Calculated properties

| Crystal | Space group | Method | Mean atomic volume [Å³/atom] |
|---|---|---|---|
| HfIrB | Pnma, orthorhombic | r2SCAN meta-GGA | 13.4 |
| Rb2PtO2 | Immm, orthorhombic | DFT (PBE) | 19.0 |
| K5IO6 | C2/m, monoclinic | r2SCAN meta-GGA | 17.2 |
| Sr3La2Mn2O9 | I4mm, tetragonal | r2SCAN meta-GGA | 14.1 |
| Sr3CrO5 | Pmmm, orthorhombic | r2SCAN+U | 13.9 |
| Co2BeGe2 | P-4c2 | r2SCAN meta-GGA | 12.0 |
| CsTl4F5 | I-4, tetragonal | DFT (PBE) | 25.6 |
| CuZr3S6 | R-3, rhombohedral | r2SCAN meta-GGA | 20.3 |